crystal	space group	system	theory	remark	result
Y3PS2(11-20)	P-3m1, #164	thickness t = 3.9 Å	PBEsol	-	density of states within about 0.2 eV of the Fermi level 0.718 states/eV per atom
MnGaAl	P4_2/mmc, #131	neutral antisite Ga on the Mn sublattice, 24-atom simulation cell, with respect to the elemental phases	MACE-MPA-0 (machine-learned potential)	-	formation energy 1.17 eV
V3Al	Cmmm, #65	neutral vanadium vacancy (next to 4 Al and 10 V), 36-site supercell	r2SCAN	-	mean outward shift of the defect site's first shell of neighbours -0.022 Å; largest shift of a host atom 0.186 Å
Sr5Ga5Bi	P-6m2	-	PBEsol	-	density of states within about 0.4 eV of the Fermi level 0.343 states/eV per atom
Ba2MgAl3Ge4	P-4m2	neutral Ge vacancy (site 2 of 3), 30-atom cell	LDA	-	density of states within about 0.4 eV of the Fermi level 0.297 states/eV per atom
BaSrCdAs2(100)	Cmc2_1, #36	thickness t = 4.5 Å	HSE06	-	surface energy 0.64 J/m²
FrCuO	Cmcm	(100) surface, 12.2 Å film	r2SCAN	-	calculated smallest direct gap 0.848 eV
Cu3AsSSe3	Cm, #8	Bi dopant on an As site, 1-in-4 replacement	OFR2	-	density of states within about 0.4 eV of the Fermi level 0.444 states/eV per atom
Ga5Al7	C2/m	(100) surface, 19.7 Å film	PBEsol	doubtful	density of states within about 0.2 eV of the Fermi level 0.389 states/eV per atom
Ba6Sr8Ni(0001)	R-3, #148	thickness t = 13.9 Å	r2SCAN	-	density of states within about 0.2 eV of the Fermi level 1.196 states/eV per atom
VPt3Se8	P2/m, #10	neutral antisite Pt on the Se sublattice (site 1 of 4), 24-site supercell	r²SCAN+rVV10	-	density of states within about 0.4 eV of the Fermi level 0.366 states/eV per atom; spin polarisation near the Fermi level 32.53 %; net spin moment of the cell 3.075 μB; largest spin moment on one atom 1.844 μB
Rh3Cu	R-3m, #166	-	PET-OMAD-S (machine-learned potential)	-	volume 13.1 Å³ per atom
Mn2Pt5Zn(100)	Pbam, #55	thickness t = 5.4 Å	PBEsol	doubtful	density of states within about 0.2 eV of the Fermi level 0.736 states/eV per atom
C15 NbCr2	-	In dopant on a Cr site, 1-in-16 replacement	HSE06	-	density of states within about 0.4 eV of the Fermi level 0.551 states/eV per atom
Sr2TeH2	C2/m, #12	-	HSE06	doubtful	electron effective mass 0.37 electron masses
Pd3Sb2	Ibam	(010) surface, 5.4 Å film	LDA	-	work function 4.45 eV